First-principles data

Formula & Space group & System & Functional & Remark & Result \\
\hline
Ti2Ir2Co2ZnGa & P-4m2, no. 115 & - & GGA-PBEsol & - & ΔH_f -0.60 eV per atom \\
ThCu2Sb2 & P-3m1 & - & HSE & - & N(E) within ~0.2 eV of E_F 0.082 states/eV per atom \\
HfZr2Pt4As4 & Pm & - & TPSS & doubtful: it includes the strain energy of another functional's geometry & ΔH_f -0.81 eV per atom \\
Pb4MgS3Se2 & I4mm, no. 107 & [100], [001] shear strain component = +3% & AM05 & doubtful: the cells may differ in a second way, such as a distortion that only some of them made, so their differences needn't come from the stated change & hole conductivity effective mass (directional harmonic mean) 0.279 m₀ \\
CuAg3Cd2Ge2S4Se4 & C2, no. 5 & - & HSE & - & a-axis lattice constant 8.221 Å; lattice constant b 11.62 Å; c 8.056 Å; calculated density 5.184 g/cc; average distance from each atom to its closest neighbor 2.379 Å; interaxial angle β in the conventional cell 90.29 degrees \\
W2FePt9 & P4/mmm, no. 123 & - & HSE & - & N(E) within ~0.4 eV of E_F 0.534 states/eV per atom; spin polarisation in the vicinity of the Fermi level -71.26 %; largest on-site spin moment 3.706 μ_B \\
Li5BiO5 & C2/m, no. 12 & - & MACE-MPA-0 (machine-learned potential) & - & lowest zone-center optical phonon frequency (negative if imaginary) 82.24 cm^-1 \\
C38H52N2Te2 & P-1, no. 2 & - & HSE06+D3 & - & volume per atom 9.0 A^3/atom \\